DFT results

1. Co(CH$_2$CHCH$_2$)(CO)$_3$* + H* → Co(CO)$_3$* + CH$_3$CHCH$_2$* on Si-terminated CoSi$_2$(111) with a H precoverage of 8.1 per nm², 1.49 nm² cell: RPBE//rev-vdW-DF2 (remark: the layer has a lower arrangement that the search missed; the barrier may be far too high, as the path may not begin at the reactant's lowest pose; the clean surface's value is doubtful; only an estimate, as no saddle converged; it binds differently on the clean surface; the clean surface's cell may differ in width) energy of the transition state less that on the clean surface, both relative to the gas 0.72 eV
2. Rh(CH$_2$CHCH$_2$)$_3$(a) → Rh(CH$_2$CHCH$_2$)$_2$(CH$_2$CHCH)(a) + H(a) on the Rh(211) surface with a preadsorbed oxygen density of 7.9 atoms/nm², 1.78 nm² cell: RPBE//rev-vdW-DF2 (remark: it binds differently on the clean surface) energy of the transition state less that on the clean surface, both relative to the gas 2.37 eV
3. reaction Ir(CH2CHCHCH2)(Cp)* + O* → Ir(CH2CHCCH2)(Cp)* + OH* on Ir(211) precovered with 7.7 O per nm², 1.82 nm² cell: r2SCAN+rVV10//rev-vdW-DF2 (remark: the same calculation in rev-vdW-DF2 missed its lab check on clean surfaces' barriers; the clean surface's cell may differ in width) energy of the transition state less that on the clean surface, both relative to the gas 2.77 eV
4. Si$_3$H$_8$* splitting into SiH$_3$SiH$_2$* and SiH$_3$* on the (112) facet of tetragonal MoSi$_2$, Si-terminated, with 9.7 CO per nm² preadsorbed, 1.24 nm² cell: RPBE//rev-vdW-DF2 (remark: the layer has a lower arrangement that the search missed; the surface itself rearranges; counts from the reactant's rearranged layer; may include a further rebuilding of the surface; only an estimate, as no saddle converged; it binds differently on the clean surface) energy of the transition state less that on the clean surface, both relative to the gas 2.36 eV
5. reaction Mo(CH2CHCH2)Cp(CO)2* → Mo(CH2CCH2)Cp(CO)2* + H* on Mo(321) precovered with 1.8 (Cp) per nm², 1.67 nm² cell: r2SCAN+rVV10//rev-vdW-DF2 (remark: the same calculation in rev-vdW-DF2 missed its lab check on clean surfaces' barriers; the clean surface was searched harder than the layer; it binds differently on the clean surface) energy of the transition state less that on the clean surface, both relative to the gas 0.93 eV
6. reaction Si$_3$H$_8$* → SiH$_3$SiH$_2$* + SiH$_3$* on Co/Si-terminated CoSi(100) precovered with 0.6 iPr-dad per nm², 1.56 nm² cell, iPr-dad: 1,4-diisopropyl-1,4-diazabutadiene: RPBE//rev-vdW-DF2 (remark: the clean surface's value is doubtful; the clean surface's cell may differ in width) energy of the transition state less that on the clean surface, both relative to the gas 0.26 eV
7. *SiH(CH$_3$)$_3$ → *SiH(CH$_3$)$_2$ + *CH$_3$ on Ru(0001) (CH$_3$ precoverage 5.9 nm⁻²), 1.02 nm² cell: r2SCAN+rVV10//rev-vdW-DF2 (remark: the same calculation in rev-vdW-DF2 missed its lab check on clean surfaces' barriers; only an estimate, as no saddle converged; the clean surface's value is doubtful) energy of the transition state less that on the clean surface, both relative to the gas -0.02 eV
8. Si$_3$H$_8$* → SiH$_3$SiHSiH$_3$* + H* step on Si-terminated TaSi$_2$(10-12) at a CH$_3$O precoverage of 7.9 nm⁻², 1.53 nm² cell: optB88-vdW//rev-vdW-DF2 (remark: the same calculation in rev-vdW-DF2 missed its lab check on clean surfaces' barriers; the layer has a lower arrangement that the search missed; the surface itself rearranges; counts from the reactant's rearranged layer; the top may be too high, as its layer is in a higher form than the reactant's; the search may have missed a lower arrangement of the layer; may include a further rebuilding of the surface; getting through the layer probably has a higher barrier; only an estimate, as no saddle converged; it binds differently on the clean surface; further bonds break past the saddle) energy of the transition state less that on the clean surface, both relative to the gas 1.95 eV
9. reaction Ru(acac)3* → Ru(CH3C(O)CC(CH3)O)(acac)2* + H* on Al-terminated RuAl(100) precovered with 11.2 H per nm², 1.61 nm² cell, acac: acetylacetonate: rev-vdW-DF2 (remark: this method missed its lab check on clean surfaces' barriers; the barrier may be far too high, as the path may not begin at the reactant's lowest pose; it binds differently on the clean surface) energy of the transition state less that on the clean surface, both relative to the gas -1.19 eV
10. reaction Si2H6* + Cl* → SiH3SiH2* + HCl* on Ru/Si-terminated CsCl-type RuSi(110) precovered with 7.2 Cl per nm², 0.97 nm² cell: RPBE//rev-vdW-DF2 (remark: the barrier may be far too high, as the path may not begin at the reactant's lowest pose; the layer rearranges into a higher form than its reference, and a lower one may exist; it binds differently on the clean surface) energy of the transition state less that on the clean surface, both relative to the gas 2.61 eV
11. WF$_6$* dissociation into WF$_5$* and F* on the Si-terminated (112) surface of tetragonal WSi$_2$ with 18.5 preadsorbed W atoms per nm², 1.24 nm² cell: rev-vdW-DF2 (remark: this method missed its lab check on clean surfaces' barriers; the layer is metastable; only an estimate, as no saddle converged; it binds differently on the clean surface; the clean surface's value is doubtful) energy of the transition state less that on the clean surface, both relative to the gas -3.68 eV
12. Si$_2$Cl$_6$* → 2SiCl$_3$* step on Si-terminated NiSi$_2$(111) + 15.6 Ni/nm², 1.15 nm² cell: r2SCAN+rVV10//rev-vdW-DF2 (remark: the same calculation in rev-vdW-DF2 missed its lab check on clean surfaces' barriers; only an estimate, as no saddle converged; it binds differently on the clean surface; the clean surface's value is doubtful; further bonds break past the saddle) energy of the transition state less that on the clean surface, both relative to the gas -1.81 eV